## bare Mo(110) versus amorphous Si3N4 with 4.3 NH2 and 4.3 NH per nm², initial uptake of MoO2Cl2 after the inhibitor hexafluoroacetylacetone (enol) (100 Pa; a full layer wherever it stays), precursor at 10 Pa
transition-state theory on r2SCAN+rVV10 (no better than guessing on published processes) results
remark: this method missed its lab check on sticking probabilities; first steps on ideal surfaces, not a film's selectivity; one patch of a glass that a learned potential made; the slab has a lower form; this approach missed its lab check on selectivity; uptake on Mo(110) is rough; uptake on Si3N4 may be too high
log10 of the uptake rate on Mo(110) over that on Si3N4 (400 °C): -1.0
log10 of the uptake rate on Mo(110) over that on Si3N4 (550 °C): -0.6